Simulation summary

Within PBEsol ΔSCF on r²SCAN+rVV10 geometries, an F atom (bonded to 2 Hf of the surface) of reacted XeF2 (split into Xe (with no bond to the surface) and 2 × F (on Hf)) on amorphous HfO2 with 6.7 OH per nm² (coverage 0.84 per nm²) (remark: not checked against measurements; one small patch, and a learned potential made the glass; other products may be lower) is found to have a F 1s CLS vs. Xe-bonded F in gas-phase XeF2 of -2.53 eV. An O atom (bonded to 2 In and 2 Zn at 1.98 to 2.25 Å) in amorphous 4:2:3 indium-gallium-zinc oxide (defect-free, melt-quenched sample 6) was studied in HSE06 on r²SCAN geometries (remark: such values missed their lab check; a learned potential made the glass), where its nuclear quadrupole coupling constant C_Q of ¹⁷O equals 2.66 MHz. A Ga atom (bonded to 4 O; 2.63 Å from the defect) at an O vacancy (charge +2; the missing O was bonded to 2 Ga and 1 Zn; nearest metals Ga at 2.1 Å, Zn at 2.2 Å, Ga at 2.6 Å, Zn at 3.0 Å and In at 3.2 Å) in non-crystalline InGaZnO4 was studied in LAK on r²SCAN geometries (remark: such values missed their lab check; a learned potential made the glass), where its NQCC C_Q for Ga-71 equals 18.2 MHz. Ir_Ru at the (0001) I1 stacking fault in ruthenium (space group P6_3/mmc) was studied in RPBE on r²SCAN geometries (remark: not checked against measurements), where its E_seg at the site nearest the fault plane, negative for binding equals -0.074 eV. Within RPBE//rev-vdW-DF2, SiHCl on the (0001) surface of cobalt (remark: the same calculation in rev-vdW-DF2 missed its lab check; some starts fell apart, so it may be short-lived) is found to have a formation energy taking SiH4(g), HCl(g) and H2(g) as reference states of -1.13 eV. Within GGA-PBEsol, wurtzite Al0.67Sc0.33N with La on 8.33% of the cation sites (stress-free, one quasi-random Al28Sc16La4N48 cell) is found to have a longitudinal bulk acoustic wave velocity along the c axis, open circuit of 7.89 km s⁻¹. Within PBE0-D3(BJ)/SMD//B3LYP-D4, Si–Cl bond rupture by F⁻(aq) in the post-halogen-etch silicon model cluster Si(SiH3)3–Cl (6 additional explicit water molecules, 1 M etchant, associative mechanism) (remark: this method missed its lab check; rough, as its top isn't a saddle) is found to have a maximum Gibbs energy rise from the reactants or any minimum to a later transition state at 25 °C of 50.8 kJ mol⁻¹ and a log10 of the pseudo-first-order Eyring rate constant per bond in s⁻¹ at 25 °C and 1 mol/L etchant of 3.9. Tricarbonyl(1,3-cyclohexadiene)ruthenium adsorbed on a full inhibitor layer of acetic acid (bound by AcOH + OH* → C2H3O2* + H2O; 3.4 per nm²), less one molecule per cell, on a-SiO2 slab with 4.1 surface OH per nm² (surface cell area 1.45 nm²) was studied in ωB97M-V//r²SCAN+rVV10 (remark: not checked against measurements; one patch of a glass that a learned potential made; the slab has a lower form), where its molecular adsorption energy (negative if bound) equals -0.75 eV. Within r²SCAN+rVV10, the band of the umbrella of CH3 bonded to O (mixed with the C-C stretch of CH bonded to two C; one mode per cell) at the reacting site after the step O-H* + Hf(MeCp)2Me(OMe) → O-Hf(MeCp)2(OMe)* + CH4 on hydroxylated α-Al2O3(0001), with 15.3 bridging OH per nm² (1.4 nm² cell) (remark: the product may have lower forms) is found to have a band composition (share of the assigned motion) of 49 %. Within binary-encounter-Bethe (BEB) theory on Hartree-Fock orbitals with an ωB97M-V threshold, gaseous SeMe(CF3) (name: methyl(trifluoromethyl)selenium) (remark: not checked against measurements) is found to have a peak electron-impact total ionization cross section (TICS) of 10.4 Å² and an electron impact energy at maximum σ_ion of 88 eV. butanal adsorbed on hydroxylated anatase TiO2(001), with 4.7 terminal OH per nm² (adsorbed without dissociation, 0.78/nm²) was studied in rev-vdW-DF2//r²SCAN+rVV10 (remark: not checked against measurements; the real surface's reconstruction is left out; at best metastable, as a reacted form is lower in r2SCAN+rVV10; a bond of the surface opens), where its adsorption energy E_ads (negative = exothermic) equals -0.64 eV. Within transition-state theory on HSE06-D3(BJ)//r²SCAN+rVV10, the reaction O-H* + MoO2Cl2 → O-MoO2Cl* + HCl at a full inhibitor layer of butanethiol (bound by BuSH + OH* → C4H9S* + H2O; 3.0 per nm²), less one molecule per cell, on hydroxylated (-111) surface of monoclinic ZrO2, with 4.5 bridging OH groups per nm² (in-plane cell area 1.33 nm², pressure of the gas 10 Pa) (remark: not checked against measurements; from a constrained structure, not a true saddle; the products lie above the transition state; with estimated vibrations) is found to have an Arrhenius activation energy of the reaction from the adsorbed state at 400 °C of 1.55 eV, a decadic logarithm of the rate coefficient in s⁻¹ for reaction out of the adsorbed state at 400 °C of 1.6 and a decadic logarithm of the reaction probability per incident molecule at 400 °C of 0.0. Within HSE, a pair made of a C interstitial and an interstitial O atom (C_i–O_i) in 4H-silicon carbide (4H polytype, charge +1, spin 1/2, about Cs symmetry, nucleus: C with 1 C at 1.44 Å and 3 Si at 1.85 to 1.92 Å, 1.44 Å from the atom with the most spin) is found to have an isotropic HFCC for ¹³C of -11.9 MHz, an axial component b of the carbon-13 hyperfine tensor (A∥ = a + 2b) of 7.14 MHz, an atomic spin population (Voronoi partitioning) of 0.069 electrons, an integrated s spin density inside the atomic PAW sphere of -0.001 electrons and an atomic p spin population ρ_p (PAW sphere) of 0.022 electrons. Within HSE06 + one-dimensional multiphonon theory, an interstitial C atom (C_i) in β-silicon nitride (space group P6_3/m) (net magnetization 1 μB (q = -1), 0 μB (q = -2), metastable geometry for q = -2) (remark: one vibration describes it poorly; from an extrapolated curve; other routes probably dominate; depends on where the coupling is taken; such values missed their lab check badly, and real capture can be far faster) is found to have a hole capture cross section by direct multiphonon emission at 300 K for the defect in charge state -2 of 2.3e-21 cm², a hole capture cross section by direct multiphonon emission at 150 K for the defect in charge state -2 of 8.4e-22 cm², a hole capture cross section by direct multiphonon emission at 450 K for the defect in charge state -2 of 8.5e-21 cm², a hole capture coefficient C_p at 300 K by direct multiphonon capture, initial charge state -2 of 2.7e-14 cm³/s and an activation energy of the hole capture cross section near 300 K for charge state -2 of 0.06 eV. CCF* → CF* + C* on Ir(111) was studied in harmonic transition-state theory on rev-vdW-DF2 (remark: this method missed its lab check on barriers; the saddle has no imaginary mode on a rigid slab; DFT didn't follow the whole path), where its lg(k_fwd/s⁻¹) at 200 °C equals 7.7, its lg(k_fwd/s⁻¹) at 300 °C equals 8.6, its lg(k_fwd/s⁻¹) at 400 °C equals 9.2 and its log10 of the reverse rate constant in s⁻¹ at 300 °C, per site at unit coverages equals -0.4. Zn on Si's site in diamond cubic Si (space group Fd-3m) (neutral, 2 unpaired electrons) was studied in GGA-PBEsol (remark: rough, as its electronic state depends on the k-points), where its on-site spring constant k_min of zinc in the most compliant direction equals 6.4 eV/Å², its middle eigenvalue of the on-site force-constant matrix of Zn equals 6.4 eV/Å² and its on-site IFC of Zn (stiffest axis) equals 9.4 eV/Å². Within r²SCAN+rVV10 on rescaled r²SCAN geometries, S migration by the interstitial mechanism in Al3Sc (space group Pm-3m) (remark: not checked against measurements) is found to have an E_m (3D diffusion, without ZPE) of 0.90 eV and an E_m for 3D diffusion (incl. r2SCAN ZPE) of 0.91 eV. Bis(cyclopentadienyl)dihydridomolybdenum adsorbed on TiN(111) with a full monolayer of O at the next-layer N lattice sites and 1/3 ML H bonded to O (surface cell area 0.93 nm²) was studied in r²SCAN+rVV10, where its d_min(Mo_molecule–H_surface) equals 2.61 Å and its Bader charge of the adsorbate equals 0.07 e. the aqueous half-reaction [Cu(C5H7NO4)(H2O)3] + e⁻ ⇌ [Cu(C5H7NO4)(H2O)]⁻ + 2 H2O (ligand, in any protonation state: L-glutamate) was studied in LC-ωPBE-D3(BJ)/SMD//B3LYP-D4 with no outer waters and a literature proton hydration energy (remark: the same calculation in ωB97M-V/SMD missed its lab check; the method's mean absolute error on like measurements is 0.44 V), where its standard reduction potential vs. SHE equals 0.18 V. [Al(H2O)6]³⁺(aq) + C6H12NO4⁻(aq) ⇌ [Al(C6H13NO4)(OH)(H2O)4]²⁺(aq) + H2O (ligand, in any protonation state: bicinate) was studied in PBE0-D3(BJ)/SMD//B3LYP-D4 with 12 explicit outer waters (remark: the same calculation in ωB97M-V/SMD missed its lab check; the method's mean absolute error on like measurements is 2.2 log units), where its log stability constant (log₁₀ K) at 25 °C equals 10.8. cleavage of the Si–C bond in SiF3-CH3, a molecular model of low-k organosilicate glass, by the F⁻ ion in water (no further explicit waters, etchant at 1 mol/L, associative path) was studied in PBE0-D3(BJ)/SMD//B3LYP-D4 (remark: this method missed its lab check; no saddle was found, so a constrained structure stands in for it; with so few waters the separated reactants lie too high, so the etchant seems too reactive), where its Gibbs energy of the second transition state relative to the separated reactants (Si-C breaks, 25 °C) equals 169.3 kJ/mol. Within r²SCAN+rVV10//rev-vdW-DF2, the reaction C2H6* → C2H5* + H* on Ni(111) (remark: the same calculation in rev-vdW-DF2 missed its lab check) is found to have a forward activation barrier from the adsorbed reactant of 0.79 eV and an apparent activation energy relative to the gas-phase reactant of 0.48 eV. monolayer MoS2 with an adsorbed Ti_2 cluster (lowest-energy structure found, unreacted with the surface) was studied in GGA-PBEsol (remark: the same calculation in r2SCAN+rVV10 missed its lab check; rests on an intact structure that is metastable against reacting with the surface), where its binding energy per atom relative to isolated adatoms (positive = bound) equals 0.72 eV, its dissociation energy for loss of one atom as an isolated adatom equals 1.44 eV, its E_form per atom (vs. bulk metal) equals 2.07 eV and its E_bind per atom, free-atom reference (positive = stable) equals 3.75 eV. The reaction Al-O + HF → Al-F + H-O of one molecule with one Al-O bond in glassy HfAl2O5 (before the molecule approaches the Al of one AlO5 unit, at a typical 1.82 Å bond whose leaving O is shared by 3 Al at 98° and 132° to it) was studied in r²SCAN+rVV10 (remark: a learned potential made the glass), where its net Bader charge of the aluminum atom under attack equals 2.52 e and its atoms-in-molecules (AIM) net charge of the leaving oxygen equals -1.66 e. the process SiH3Cl(g) + e⁻ → SiH2Cl(g) + H⁺(g) + 2e⁻ was studied in B2GP-PLYP-D3(BJ)//ωB97X-D3(BJ) (remark: not checked against measurements), where its minimum energy thermochemically required for the reaction at 0 K equals 17.39 eV. Within transition-state theory on r²SCAN+rVV10, the reaction MoOF4 → MoOF3* + F* at a full inhibitor layer of bis(dimethylamino)dimethylsilane (bound by SiMe2(NMe2)2 → SiC6H17N2* + ½ H2; 2.0 per nm²) on clean Mo(110) surface (in-plane cell area 1.54 nm², pressure of the gas 10 Pa) (remark: not checked against measurements; the inhibitors move aside, over an unknown barrier; the product can fall back, so it assumes a further step that takes 1 s; with estimated vibrations) is found to have a base-10 logarithm of the per-site net rate in s⁻¹ at 250 °C, assuming no competing reactions of 1.3, a base-10 logarithm of the per-site net rate in s⁻¹ at 400 °C, assuming no competing reactions of 1.0 and a base-10 logarithm of the per-site net rate in s⁻¹ at 550 °C, assuming no competing reactions of 0.8. An O atom (of a hydroxyl; neighbours In at 2.15 Å (which has 6 O), In at 2.19 Å (6 O), In at 2.37 Å (5 O); H at 0.971 Å; 0.97 Å from the defect) at interstitial H (charge +1; as a hydroxyl; nearest metals In at 2.6 Å, In at 2.6 Å, In at 2.7 Å, In at 2.8 Å and Zn at 3.5 Å) in amorphous 5:1:6 indium-gallium-zinc oxide was studied in HSE06 on r²SCAN geometries (remark: such values missed their lab check; a learned potential made the glass; includes a lasting rearrangement of the glass), where its nuclear quadrupole coupling constant C_Q of ¹⁷O equals -6.81 MHz and its quadrupolar asymmetry equals 0.30. Within r²SCAN+rVV10, atomic H adsorbed on GaN(0001), with H on three in four of the top Ga atoms (coverage 0.95 per nm², reacted: H2 (with H from the surface, unbound)) (remark: not checked against measurements; the slab has an unscreened polarization field; other products may be lower) is found to have a reactive chemisorption energy, gas-phase reference (negative = exothermic) of -1.34 eV. the gas-phase dissociation WClBr4⁻ → WClBr3⁻ + Br was studied in ωB97M-V//ωB97X-D3(BJ) (remark: not checked against measurements; far from the other functionals), where its D(0 K) equals 3.12 eV. the reaction OH* → H* + O* on N-terminated ε-TaN(10-11) was studied in harmonic transition-state theory on rev-vdW-DF2 (remark: this method missed its lab check on barriers), where its lg(k_fwd/s⁻¹) at 200 °C equals 7.0, its lg(k_fwd/s⁻¹) at 300 °C equals 8.0, its lg(k_fwd/s⁻¹) at 400 °C equals 8.7 and its log10 of the reverse rate constant in s⁻¹ at 300 °C, per site at unit coverages equals -2.3. SiH2Cl2 adsorbed on clean Ge(100)-(2×2), primitive cell, buckled dimers (coverage 0.78 per nm², reacted: split into SiH2Cl (on Ge) and Cl (on Ge), 1 Si-Cl bond opened) was studied in rev-vdW-DF2//r²SCAN+rVV10 (remark: the same calculation in r2SCAN+rVV10 missed its lab check; other products may be lower), where its reactive chemisorption energy, gas-phase reference (negative = exothermic) equals -1.27 eV. Within BEEF-vdW on rescaled rev-vdW-DF2 geometries, Zn substituting for one Ir atom at a depth of 0.6 Å in Si-terminated IrSi(011) (b < a < c setting) (remark: the same calculation in rev-vdW-DF2 missed its lab check on pure metals) is found to have a substitution energy of Zn for Ir relative to bulk Zn and bulk Ir of 0.84 eV.